Crystal & Space group & Theory & Remark & Highest phonon wavenumber at q = 0 (without LO–TO splitting) [cm^-1] \\
\hline
YTiF6 & Immm & r²SCAN+U & has imaginary modes; without LO-TO splitting & 628 \\
Li$_4$O$_6$PbSn & C2 & r²SCAN & without LO-TO splitting & 572 \\